Q: What does HSE06 give for tetragonal Mg$_{4}$Ag$_{4}$Bi$_{3}$Sb (space group I4mm) (remark: doubtful: it includes the strain energy of another functional's geometry)?
A: The mixing energy relative to MgAgBi and MgAgSb in the P4/nmm structure is 4.440 meV atom⁻¹.

Q: What does OFR2 give for Mg4Ag4BiSb3 (space group I4mm) (remark: doubtful: it includes the strain energy of another functional's geometry)?
A: The mixing energy relative to MgAgBi and MgAgSb in the P4/nmm structure is 4.579 meV atom⁻¹.